HfW2N4 [Pmc21, orthorhombic], (102) surface by r2SCAN -> surface energy 2.40 J/m²
Tb4Mn3GeO14 [R-3m, rhombohedral], (11-20) surface by r2SCAN+rVV10 -> surface energy 2.01 J/m²
AgHg3 [P-6m2, hexagonal], (10-10) surface by r2SCAN -> surface energy 0.25 J/m²
Ba2Ge [Pnma, orthorhombic], (210) surface by r2SCAN -> surface energy 0.54 J/m²